Simulation summary

With r2SCAN, we obtain for the (11-20) surface of YPt2Sn [P63/mmc] a work function Φ of 4.10 eV.

With HSE06+D3, we obtain for CsPbBr3 [Pnma] an enthalpy of formation of -1.44 eV per atom.

Calculations on Ba2La4CuPtO10 [Cmmm] with r2SCAN yield a G of 53 GPa and a Young's modulus E of 139 GPa.

With r2SCAN, we obtain for Nb3O [R-3c] an average volume per atom of 14.9 Å³ per atom.

Calculations on the (011) surface of MgCoAl4 [Pmma] (spin-paired calculation) with r2SCAN yield a work function Φ of 3.83 eV.

Calculations on olivine-type Mg2GeSe4 with r2SCAN+rVV10 yield a ρ of 4.39 g/cm³, a signed distance to the hull of all other phases (positive above) of -24 meV/atom and a cohesive energy of 3.63 eV per atom.

Calculations on AgHg2InS4 [I-42m] with r2SCAN yield an average volume per atom of 25.3 Å³ per atom.

With r2SCAN, we obtain for interstitial Se in V2C [Pbcn] (remark: with the framework broken) an E_bind (single Se interstitial) of -2.71 eV.